Calculated properties

| Formula | Space group | Functional | Result |
|---|---|---|---|
| tetragonal double perovskite strontium iron niobate | - | r2SCAN+U | formation energy -2.9 eV per atom |
| YBi2O4Br | P4/mmm | hybrid DFT (HSE06) | theoretical least direct gap 2.85 eV; theoretical band gap with spin-orbit coupling 2.06 eV |
| Sr2Sn(OH)8 | P21/c | an estimate of Ce³⁺'s light (r2SCAN+U ΔSCF and a learned potential's force constants) | estimated Stokes shift of Ce³⁺ 0.28 eV; estimated width of each of Ce³⁺'s two emission bands at 300 K 221 meV |
| BiSc3S6 | C2/c | r2SCAN+D4 | shear modulus 35 GPa; Young's modulus 88 GPa |